DFT results

Task: estimate the DFT (r2SCAN) result for Pt4Pd2La2P (I4/mmm, no. 139).
Answer: mean Bader atomic volume of lanthanum 18.8 Å^3, mean Bader atomic volume of palladium 17.9 Å^3, mean Bader atomic volume of platinum 21.0 Å^3 and mean Bader atomic volume of phosphorus 12.3 Å^3

Q: What does DFT (r2SCAN) give for DyCu4Al8 (I4/mmm)?
A: The imaginary part of the interband dielectric function at 3 eV is 22 and the imaginary part of the interband dielectric function at 5 eV is 6.5.

Q: What does r2SCAN+rVV10 give for RbBr6Cl (P1, no. 1)?
A: The size of the Cl NMR quadrupolar coupling CQ is 34.7 MHz and the highest pure quadrupole resonance frequency of chlorine is 19.7 MHz.

Q: What does DFT (r2SCAN) give for CuCaBaF7 (P21/c, no. 14)?
A: The electron density-of-states effective mass is 16 m₀, the electron effective density of states (Nc) at 300 K is 1.6e+21 per cm³, the E(next same-spin CB) − E(lowest CB) is 0.00 eV, the hole effective mass mp* is 21 m₀, the density of states effective mass of holes is 14 m₀ and the VB effective density of states at 300 K is 1.3e+21 per cm³.

Task: estimate the DFT (r2SCAN) result for PtPd4Ti5 (P4/mmm, no. 123).
Answer: average Ti Bader charge 1.29 e, average Pd Bader charge -1.25 e and average Pt Bader charge -1.45 e

Task: estimate the r2SCAN+rVV10 result for ZnSb2F8 (C2/m, no. 12) (remark: elastically unstable).
Answer: density 4.93 g/cm^3

Task: estimate the DFT (r2SCAN) result for Al2CuPt3 (P4/mmm, no. 123).
Answer: formation energy from the elements -0.81 eV/atom

Task: estimate the GW (G0W0 from HSE06) result for TiS2 (P63/mmc).
Answer: computed minimum direct energy gap 1.33 eV, quasiparticle weight at the valence band maximum 0.75 and QP renormalization factor Z_CBM 0.72

Task: estimate the r2SCAN+U result for Mn5Li7O12 (P-1, no. 2).
Answer: electron density-of-states effective mass 14 m₀, electron effective density of states (Nc) at 300 K 1.3e+21 per cm³, E(next same-spin CB) − E(lowest CB) 0.12 eV, hole effective mass mp* 5.2 m₀, density of states effective mass of holes 10 m₀ and VB effective density of states at 300 K 8.1e+20 per cm³

Task: estimate the DFT (r2SCAN) result for Sc2Ag4In (R-3m).
Answer: imaginary part of the interband dielectric function at 0.5 eV 65, imaginary part of the interband dielectric function at 0.75 eV 37, imaginary part of the interband dielectric function at 1 eV 19, imaginary part of the interband dielectric function at 1.25 eV 16, imaginary part of the interband dielectric function at 1.5 eV 15 and imaginary part of the interband dielectric function at 2 eV 15

Q: What does DFT (r2SCAN) give for BiBa3O6 (P21/c, no. 14)?
A: The C44 is 28.8 GPa, the C55 is 24.9 GPa, the C66 is 32.9 GPa, the C15 is -7.1 GPa, the C25 is 10.0 GPa and the C35 is -6.1 GPa.

Task: estimate the DFT (r2SCAN) result for Co4Fe (R-3m, no. 166).
Answer: formation energy from the elements -0.08 eV/atom

Q: What does DFT (r2SCAN) give for In4IrCa (Cmcm, no. 63)?
A: The average Ca Bader charge is 1.39 e, the average Ir Bader charge is -1.53 e and the average In Bader charge is 0.03 e.

Task: estimate the DFT (r2SCAN) result for Rh5Mg2B3 (P4/mbm, no. 127).
Answer: mean atomic volume 11.7 A^3/atom

Task: estimate the DFT (r2SCAN) result for Ba2CuF6 (Cmce).
Answer: K0 58 GPa

Q: What does DFT (r2SCAN) give for Mg2YLa (P4/mmm, no. 123)?
A: The net spin moment is 0.00 μB/atom.

Task: estimate the hybrid DFT (HSE06) result for KCaCl3 (Cmcm).
Answer: computed minimum direct energy gap 6.94 eV and computed band gap with SOC 6.85 eV

Task: estimate the DFT (r2SCAN) result for MnBaLi3N3 (R-3, no. 148).
Answer: nearest-neighbour Mn–N distance 1.76 Å, nearest-neighbour Li–N distance 2.11 Å and nearest-neighbour Ba–N distance 2.75 Å

Task: estimate the DFT (r2SCAN) result for Ga7Fe5Zr (Imm2, no. 44).
Answer: mean Bader atomic volume of zirconium 15.0 Å^3, mean Bader atomic volume of iron 12.5 Å^3 and mean Bader atomic volume of gallium 15.2 Å^3

Task: estimate the r2SCAN+rVV10 result for C15H12BrFN2O4 (P1, no. 1).
Answer: conduction-band effective mass at 13° from [1−10] 3.8 m₀ and electron effective mass along a direction 24° from [100] 12 m₀

Task: estimate the r2SCAN+rVV10 result for Bi3AgBa2 (Pmm2, no. 25).
Answer: Ba 5d projected DOS at the Fermi level (states/eV per Ba atom) 0.27, Ag 4d projected DOS at the Fermi level (states/eV per Ag atom) 0.029, Bi 6s projected DOS at the Fermi level (states/eV per Bi atom) 0.034 and Bi 6p projected DOS at the Fermi level (states/eV per Bi atom) 0.37

Q: What does DFT (r2SCAN) give for YRh3Ge2 (P6/mmm)?
A: The imaginary part of the interband dielectric function at 3 eV is 12 and the imaginary part of the interband dielectric function at 5 eV is 6.4.

Q: What does r2SCAN shifted to the HSE06 gap give for Tl2U3O14Te2 (P-1, no. 2)?
A: The principal refractive index at 589 nm (axis nearly normal to the ab plane) is 1.98, the index of refraction at 38° to the a-axis for a wavelength of 589 nm is 2.04 and the principal refractive index at 589 nm (29° from b) is 2.09.

Task: estimate the DFT (r2SCAN) result for C14 Laves phase Ni3Mo2Si.
Answer: G 141 GPa, Young's modulus of elasticity 359 GPa, Poisson coefficient 0.27, density 9.11 g/cm^3, modulus of hydrostatic compression 260 GPa and universal anisotropy factor AU 0.02